With optB86b-vdW, we obtain for a 6-layer stack of BN in Ab Bc Ca Ab Bc Ca stacking (anion positions in capital letters, lowest atomic plane first) (remark: not checked against measurements) a spacing between the facing atomic planes of layers 1 and 2 (from the bottom) of 3.258 Å, a spacing between the facing atomic planes of layers 2 and 3 (from the bottom) of 3.250 Å, a spacing between the facing atomic planes of layers 3 and 4 (from the bottom) of 3.249 Å, a spacing between the facing atomic planes of layers 4 and 5 (from the bottom) of 3.250 Å and a spacing between the facing atomic planes of layers 5 and 6 (from the bottom) of 3.258 Å. Calculations on a 5-layer stack of WS2 in AbA BcB AbA BcB CaC stacking (anion positions in capital letters, lowest atomic plane first) with r²SCAN+rVV10 yield a spacing between the facing atomic planes of layers 1 and 2 (from the bottom) of 3.129 Å, a spacing between the facing atomic planes of layers 2 and 3 (from the bottom) of 3.120 Å, a spacing between the facing atomic planes of layers 3 and 4 (from the bottom) of 3.120 Å and a spacing between the facing atomic planes of layers 4 and 5 (from the bottom) of 3.128 Å. Calculations on 4L-MoSe$_{2}$ (AbA/BcB/CaC/BcB) (anion positions in capital letters, lowest atomic plane first) with optB86b-vdW (remark: not checked against measurements) yield a spacing between the facing atomic planes of layers 1 and 2 (from the bottom) of 3.167 Å, a spacing between the facing atomic planes of layers 2 and 3 (from the bottom) of 3.168 Å and a spacing between the facing atomic planes of layers 3 and 4 (from the bottom) of 3.167 Å. Calculations on a 5-layer-thick MoS$_{2}$ nanosheet stacked in the order AbA, BaB, AbA, BaB, AbA (anion positions in capital letters, lowest atomic plane first) with optB86b-vdW (remark: not checked against measurements) yield a spacing between the facing atomic planes of layers 1 and 2 (from the bottom) of 3.058 Å, a spacing between the facing atomic planes of layers 2 and 3 (from the bottom) of 3.057 Å, a spacing between the facing atomic planes of layers 3 and 4 (from the bottom) of 3.057 Å and a spacing between the facing atomic planes of layers 4 and 5 (from the bottom) of 3.058 Å.